cubic HfTaOs2 [Fm-3m, No. 225]; r²SCAN+rVV10; compression modulus: 275 GPa
trigonal RbHf6Ti9C12O6 [P-31m, No. 162]; r2SCAN meta-GGA; compression modulus: 111 GPa
orthorhombic AgRhTe4 [Cmcm, No. 63]; r²SCAN+rVV10; compression modulus: 52 GPa
cubic PaRu3 [Pm-3m, No. 221]; r2SCAN meta-GGA; compression modulus: 235 GPa
triclinic HgOS [P1, No. 1]; r²SCAN+rVV10; compression modulus: 29 GPa
hexagonal Pd3PtSb4 [P63/mmc, No. 194]; r2SCAN meta-GGA; compression modulus: 120 GPa
V4O9 [C2/m]; r2SCAN meta-GGA; compression modulus: 166 GPa
tetragonal Ti4MoSi4 [P41212, No. 92]; r2SCAN meta-GGA; compression modulus: 170 GPa